First-principles data

r2SCAN run on AlCo8Y3 in R3m, #160 finished: Co–Co nearest-neighbor distance = 2.41 Å, shortest Y–Co bond length = 2.80 Å, shortest Co–Al bond length = 2.82 Å
r2SCAN run on ZnSr4 in I4/m, #87 finished: shortest Sr–Zn bond length = 3.41 Å